First-principles data

| Compound | Case | Theory | Remark | Shorter reacting Ru-C distance at the transition state [Å] | d$_{long}$(Ru-C) of the reacting pairs at the TS [Å] |
|---|---|---|---|---|---|
| bare Ru(0001) | reaction Ru(tmm)(CO)3 → Ru(tmm)(CO)2* + CO* (Ru(tmm)(CO)3 = tricarbonyl(trimethylenemethane)ruthenium) at a full inhibitor layer of N,N-dimethylaniline (bound by PhNMe2 → C8H10N* + ½ H2; 1.9 per nm²), 1.57 nm² cell | r2SCAN+rVV10 | the inhibitors move aside, over an unknown barrier | 2.03 | 2.67 |